DFT results

Task: estimate the optB88-vdW result for Sc2AlN3 (#71).
Answer: theoretical band gap 0.53 eV

Q: What does PBEsol give for HfZrTi2Si4 (#6) ((001) plane strained biaxially by +2.4%)?
A: The theoretical band gap is 0.00 eV.

Task: estimate the PBE result for CsSnClIBr (#123) (uniaxial [100] strain of -2.4%).
Answer: theoretical band gap 0.30 eV

In the lab, CuGaSe2 (chalcopyrite, I-42d) shows a band gap of 1.67 eV.
Q: What does PBEsol give for CuGaSe2 (P4/mmm)?
A: The theoretical band gap is 0.00 eV.

In the lab, In2O3 (R-3c) shows an optical gap of 3.7 eV (corundum (α)).
Task: estimate the HSE06@PBE result for corundum-type In2O3 (R-3c).
Answer: theoretical band gap 2.41 eV

In the lab, unstrained SiSe2 (phase not stated) shows a band gap of 2.4 eV.
Task: estimate the HSE06@PBE result for SiSe2 (I-42d) (on the lattice of SiS2).
Answer: theoretical band gap 2.12 eV

Task: estimate the PBE result for tetragonal perovskite KNbO3 (uniaxial [100] strain of +1.6%).
Answer: theoretical band gap 1.43 eV

Q: What does HSE06 give for A-site-ordered perovskite BaLaCo2O6?
A: The theoretical band gap is 0.00 eV.

Q: What does PBE+D3(BJ) give for WSeTe (P63mc) (+1.5% biaxial strain in the (0001) plane, other dimensions held)?
A: The theoretical band gap is 0.70 eV.

Task: estimate the HSE06 result for CdZnO2 (Cmmm) (on the lattice of MgZnO2).
Answer: theoretical band gap 1.61 eV

Q: What does PBE give for Ti2SiGe3 (P3m1)?
A: The theoretical band gap is 0.00 eV.

Q: What does vdW-DF2 give for AlBr3 (#148) (cell parameters taken from CrBr3)?
A: The theoretical band gap is 3.78 eV.

Task: estimate the GLLB-SC result for an ultrathin sheet of BiSbSe3 (+1.2% equibiaxial in-plane strain).
Answer: theoretical band gap 1.08 eV

Q: What does PBE+D3(BJ) give for ScTaSb2Cl2 (#10) (at 8 GPa)?
A: The theoretical band gap is 0.00 eV.

Task: estimate the PBE result for Nb4CN3 (R-3m) (+1.5% shear strain between [0001] and [1-100]).
Answer: theoretical band gap 0.00 eV

Q: What does HSE06@PBE give for MgGeNP (#156) (uniaxial [11-20] strain of +2%)?
A: The theoretical band gap is 1.91 eV.

Task: estimate the PBEsol result for KLaHfO4 (#129).
Answer: theoretical band gap 3.38 eV

Q: What does HSE06@PBE give for an ultrathin sheet of Ge2SeTe (+0.5% equibiaxial in-plane strain)?
A: The theoretical band gap is 1.02 eV.

Q: What does PBE+D3 give for SiGe5N8 (#6) ((001) plane strained biaxially by +2.4%)?
A: The theoretical band gap is 2.05 eV.

Q: What does GW (G₀W₀@PBE) give for SrCaF4 (#123)?
A: The theoretical band gap is 10.03 eV.

Q: What does r2SCAN+D3(BJ) give for Ga2AlAs3 (P3m1)?
A: The theoretical band gap is 1.49 eV.

Q: What does PBE give for LaTaP2Cl2 (#166) (at 4 GPa)?
A: The theoretical band gap is 0.00 eV.

Task: estimate the HSE06 result for Ba2TiSnO6 (#25).
Answer: theoretical band gap 3.12 eV

Experimentally, unstrained HfSiO4 (amorphous) has a band gap of 6.0 eV.
Q: What does HSE06@PBE give for HfSiO4 (#46) (uniaxial [100] strain of -1%)?
A: The theoretical band gap is 6.05 eV.

Q: What does HSE06@PBE give for Sr2H2ClBr (#99) (at 4 GPa)?
A: The theoretical band gap is 4.72 eV.

Q: What does HSE06@PBE give for SrAl2SnO6 (#155)?
A: The theoretical band gap is 2.23 eV.

Q: What does PBEsol give for BaCaMg2O4 (#123) (cell parameters taken from BaCaCd2O4)?
A: The theoretical band gap is 0.37 eV.

Task: estimate the PBEsol result for an ultrathin sheet of SnGeS4.
Answer: theoretical band gap 0.94 eV

Q: What does PBEsol0 give for YSc2N3 (#164) (uniaxial [0001] strain of -2%) (remark: doubtful: the step to a band edge, which was taken from another method's bands, may not hold here)?
A: The theoretical band gap is 1.39 eV.

Task: estimate the revPBE result for Al4TeSe2S (#8).
Answer: theoretical band gap 0.00 eV

Q: What does PBE0 give for CdInAlO4 (#160)?
A: The theoretical band gap is 3.06 eV.

Task: estimate the HSE06@PBE result for ZnSiS3 (#161) (uniaxial [0001] strain of +2%) (remark: doubtful: the step to a band edge, which was taken from another method's bands, may not hold here).
Answer: theoretical band gap 0.96 eV